formula; symmetry; functional; net magnetization [μB/atom]
Al4NiFeRu2; P4mm, no. 99; AM05; 0.1